Q: What does r2SCAN meta-GGA give for As substituting for Si at the Σ19 (331)[1-10] symmetric tilt grain boundary in diamond-cubic Si (substituting for Si 3.9 Å from the boundary plane, charge 0, one solute atom per 0.97 nm²) (remark: not checked against measurements; a carrier is delocalized, so it depends on the cell's size)?
A: The segregation energy ΔE_seg from a bulk Si substitutional site (negative if bound) is 0.00 eV.